DFT (PBEsol) run on orthorhombic B6 Fe2 U1 (Immm, No. 71), neutral iron vacancy defect, 27-atom cell finished: mean outward shift of the defect site's first shell of neighbours = -0.033 Å, largest shift of a host atom = 0.113 Å
r2SCAN meta-GGA run on monoclinic Cd3 Mg2 Se3 Te2 (Cm, No. 8), neutral cadmium-on-tellurium antisite (next to 1 Cd and 3 Mg), 30-atom cell finished: mean outward shift of the defect site's first shell of neighbours = 0.075 Å, largest shift of a host atom = 0.230 Å
r2SCAN+D3(BJ) run on trigonal S1 Se3 Sn2 (P3m1, No. 156), neutral sulfur vacancy defect (site 1 of 2), 36-atom cell finished: mean outward shift of the defect site's first shell of neighbours = 0.101 Å, largest shift of a host atom = 0.580 Å
DFT (PBEsol) run on trigonal Bi1 F6 Hg1 Na1 (P3, No. 143), neutral fluorine vacancy defect (next to 2 Bi, 8 F, 1 Hg and 1 Na), 27-atom cell finished: mean outward shift of the defect site's first shell of neighbours = -0.063 Å, largest shift of a host atom = 0.541 Å
r2SCAN meta-GGA run on rhombohedral Ca1 N2 Sn1 (R-3m, No. 166), neutral calcium-on-tin antisite, 28-atom cell finished: mean outward shift of the defect site's first shell of neighbours = 0.137 Å, largest shift of a host atom = 0.138 Å
HSE06 hybrid DFT run on tetragonal Mg1 S1 Se2 Zn2 (I-4m2, No. 119), neutral selenium vacancy defect, 54-atom cell finished: mean outward shift of the defect site's first shell of neighbours = -0.279 Å, largest shift of a host atom = 0.286 Å
r2SCAN meta-GGA run on cubic Cs2 I6 Li1 Y1 (Fm-3m, No. 225), neutral yttrium vacancy defect, 40-atom cell finished: mean outward shift of the defect site's first shell of neighbours = 0.091 Å, largest shift of a host atom = 0.137 Å
r2SCAN meta-GGA run on tetragonal Cu1 Pt1 W1 (P4/nmm, No. 129), neutral platinum vacancy defect, 54-atom cell finished: mean outward shift of the defect site's first shell of neighbours = -0.056 Å, largest shift of a host atom = 0.064 Å